DFT results

[DFT (r2SCAN)] Bi2CF2 [P-3m1, #164]: Hill-averaged shear modulus GH = 31.60 GPa, VRH Young's modulus = 83.62 GPa, elastic constant C11 = 139.0 GPa, elastic constant C12 = 88.70 GPa, elastic constant C13 = 54.19 GPa, elastic constant C33 = 82.87 GPa